{"compound": "2H-molybdenum disulfide", "system": "complex of nitrogen at the sulfur position and tantalum at the molybdenum position, 2H polytype, at the measured lattice, charge 0, atom: Mo with 1 N at 2.00 Å and 5 S at 2.40 to 2.43 Å, 2.0 Å from the defect", "method": "r²SCAN ΔSCF", "remark": "such values missed their lab check, which had only other elements", "core-level Mo 3d binding-energy shift (relative to the perfect crystal) [eV]": -0.12, "initial-state part of the Mo 3d shift (relative to the perfect crystal) [eV]": -0.08, "final-state (screening) part of the Mo 3d shift (relative to the perfect crystal) [eV]": -0.04}